First-principles data

Q: What does r²SCAN50 give for Cu2CdSiSe2Te2 (Fmm2) (-2.25% biaxial strain in the (100) plane, other dimensions held)?
A: The calculated smallest direct gap is 3.585 eV.

Q: What does TASK give for MoTlOCl$_{4}$ (C2, no. 5) (+2% strain applied along the [001] axis)?
A: The largest spin moment on one atom is 0.955 μB.

Task: estimate the PET-OMat-S (machine-learned potential) result for Zr$_{8}$V (I4/mmm, no. 139) (+3% biaxial strain parallel to (001)).
Answer: energy relative to the unstrained cell 10.92 meV/atom and mean in-plane stress, positive in tension 2.944 GPa

Q: What does r2SCAN give for Ni$_{2}$Te$_{3}$ (R$\bar{3}$, no. 148)?
A: The density is 7.789 g/cm³, the mean distance to the nearest neighbour is 2.600 Å, the lattice constant a is 6.755 Å, the lattice constant c is 16.19 Å and the mean distance from the Te site to its 4 nearest neighbours is 2.616 Å.
Experimentally, NiTe1.5 (alloy) has a density of 7.87 g/cm³ (powder, X-ray density).

Q: What does r2SCAN give for BaFeSeO₆ (C2) (+−+− spin arrangement)?
A: The calculated band gap is 0.99 eV.

Q: What does PET-MAD-S 1.6 (machine-learned potential) give for Cu$_{2}$CdGeSe$_{3}$Te (Cm, no. 8)?
A: The lowest optical phonon at the zone centre (negative if imaginary) is 45.62 cm⁻¹.

Q: What does r2SCAN give for Cs₃RbLi₂BiAs (P3m1)?
A: The mean electron mass is 0.15 electron masses.

Q: What does HSE06 give for Ba$_{2}$CdSeO$_{6}$ (Fm$\bar{3}$m, no. 225) (using the Ba$_{2}$MgSeO$_{6}$ cell parameters)?
A: The onset of strong absorption (10 per μm) is 5.188 eV, the reflectance at 589 nm is 12.27 %, the refractive index at 589 nm is 2.078, the extinction coefficient at 589 nm is 0.000, the refractive index at 193 nm is 2.238 and the extinction coefficient at 193 nm is 0.133.

Q: What does PET-OMAD-S+D3(BJ) (machine-learned potential) give for Ga$_{4}$B$_{3}$As$_{7}$ (R3m, no. 160) (-2% biaxial strain parallel to (0001))?
A: The energy relative to the unstrained cell is 8.298 meV/atom and the mean in-plane stress, positive in tension is -3.755 GPa.

Task: estimate the PBEsol result for Pb$_{4}$Ga$_{4}$GeS$_{12}$ (P$\bar{4}$2$_{1}$c, no. 114).
Answer: calculated smallest direct gap 2.212 eV
When it is measured, the band gap is 2.35 eV (tetragonal, approximate).

Q: What does PET-MAD-S 1.6 (machine-learned potential) give for B1 PbS (under biaxial strain of +1% in the (110) plane, other dimensions fixed)?
A: The lowest optical phonon at the zone centre (negative if imaginary) is 52.87 cm⁻¹.

Q: What does rev-vdW-DF2 give for SrCaHf2O6 (P4/mmm)?
A: The calculated band gap is 3.74 eV.